Relaxed structures from a DFT study of C on O's site next to interstitial Li in HfO2 (P21/c); on the O site with 4 Hf at a mean 2.20 Å

They can include metastable forms, forms that only their symmetry keeps from distorting, and reference structures, such as a clean host or a free molecule. Many lattices were held, and may come from another functional. Learned potentials proposed many of the starting structures, and made any amorphous part.

A supercell with the defect (1 C, 48 Hf, 1 Li and 95 O atoms, net moment 1 μB), relaxed in HSE06:
145
Lattice="-4.2489 10.3633 -5.2169 4.2489 10.3633 5.2169 11.0918 -5.1816 -5.2374" pbc="T T T"
Hf 7.594 5.483 -8.801
O 6.085 6.579 -7.88
O 6.629 3.879 -7.658
O 6.65 9.049 -7.722
O 8.483 0.886 -7.054
O 8.489 11.241 -7.057
O 3.338 6.03 -7.011
O 8.468 6.083 -6.97
Hf 5.076 10.16 -6.752
Hf 5.049 4.962 -6.706
Hf 7.306 2.382 -6.317
Hf 2.2 7.546 -6.303
Hf 7.282 7.593 -6.265
O 9.029 3.468 -6.054
O -1.144 8.636 -6.071
O 9.004 -1.69 -6.031
O 3.892 3.454 -6.004
O 3.923 8.631 -6.036
O 9.011 8.657 -6.015
O 10.847 1.264 -5.352
O 10.852 6.436 -5.352
Li -2.039 10.096 -5.43
O 10.848 11.572 -5.357
O 10.789 -3.849 -5.324
O 5.74 1.265 -5.347
O 0.629 6.434 -5.332
O 5.729 6.437 -5.303
O 0.627 11.602 -5.35
O 5.726 11.623 -5.344
O 6.204 3.926 -5.088
O 1.132 9.105 -5.134
O 6.212 9.119 -5.106
O 8.039 12.08 -4.45
O 8.054 1.737 -4.436
O 2.932 6.905 -4.412
O 8.027 6.932 -4.386
O -2.184 12.015 -4.449
O 2.93 12.088 -4.419
Hf 9.742 -2.346 -4.15
Hf 9.775 2.819 -4.157
Hf 9.783 13.206 -4.157
Hf 4.644 2.81 -4.134
Hf -0.463 7.986 -4.143
Hf 4.649 7.988 -4.13
Hf 9.77 7.992 -4.143
Hf -0.476 13.157 -4.144
Hf 4.659 13.165 -4.143
Hf 6.892 0.228 -3.736
Hf 11.983 0.221 -3.71
Hf 1.755 5.397 -3.695
Hf 6.87 5.4 -3.688
Hf 11.992 5.396 -3.71
Hf 1.761 10.578 -3.7
Hf 6.884 10.593 -3.702
Hf 11.986 10.587 -3.726
Hf 6.876 15.755 -3.701
O -1.635 9.546 -3.46
O 8.599 -0.83 -3.434
O 3.477 4.319 -3.413
O 8.593 4.319 -3.432
O 3.476 9.497 -3.421
O 8.6 9.509 -3.425
O 3.487 14.667 -3.434
O 8.584 14.68 -3.394
O 5.319 1.329 -2.745
O 10.416 1.345 -2.739
O 0.19 6.521 -2.727
O 5.298 6.515 -2.712
O 10.422 6.517 -2.737
O 0.19 11.698 -2.731
O 5.304 11.694 -2.724
O 10.435 11.716 -2.739
O 5.304 16.874 -2.735
O 5.84 -1.356 -2.542
O 5.776 3.843 -2.491
O 0.666 3.85 -2.498
O 10.9 3.853 -2.519
O 0.665 9.027 -2.515
O 5.783 9.026 -2.506
O 10.903 9.033 -2.522
O 0.666 14.201 -2.505
O 5.789 14.198 -2.505
O 2.511 0.798 -1.755
O 7.598 0.864 -1.817
O 2.491 6.046 -1.805
O 7.607 6.034 -1.799
O 12.735 6.068 -1.826
O 2.496 11.225 -1.813
O 7.614 11.238 -1.809
O 2.512 16.371 -1.823
Hf 4.349 -0.225 -1.607
Hf -0.902 4.977 -1.531
Hf 4.21 4.965 -1.523
Hf 9.337 4.965 -1.541
Hf 4.22 10.147 -1.534
Hf -0.905 10.161 -1.542
Hf 9.337 10.155 -1.546
Hf -0.896 15.315 -1.527
Hf 4.222 15.324 -1.537
Hf 1.301 2.384 -1.083
Hf 6.451 2.385 -1.083
Hf 11.56 2.372 -1.098
Hf 1.322 7.561 -1.089
Hf 6.44 7.556 -1.093
Hf 11.556 7.562 -1.105
Hf 1.329 12.737 -1.085
Hf 6.429 12.732 -1.08
Hf 1.294 17.9 -1.12
O 3.033 3.443 -0.814
O 8.165 3.453 -0.819
O 13.242 3.49 -0.818
O 3.046 8.64 -0.812
O 8.17 8.63 -0.834
O 3.058 13.806 -0.81
O 4.875 6.431 -0.116
O 9.988 6.439 -0.134
O 4.874 11.609 -0.108
O 0.243 3.935 0.107
O 5.338 3.912 0.111
O 10.464 3.93 0.099
O 0.245 9.112 0.102
O 5.362 9.105 0.094
O 10.471 9.118 0.08
O 0.25 14.268 0.11
O 5.355 14.283 0.113
C 0.379 19.515 0.14
O 2.066 6.9 0.793
O 7.18 6.909 0.798
O 12.275 6.924 0.802
O 2.076 12.077 0.8
O 7.173 12.085 0.824
O 2.082 17.263 0.78
Hf 8.912 7.971 1.047
Hf 3.785 7.984 1.071
Hf 3.786 13.167 1.082
Hf 6.016 5.387 1.521
Hf 6.017 10.556 1.522
O 2.592 4.279 1.802
O 2.612 9.488 1.813
O 7.769 9.506 1.767
O 2.613 14.675 1.801
O 4.433 6.501 2.482
O 4.472 11.698 2.511
O 4.926 9.013 2.667
Hf 3.355 10.146 3.705
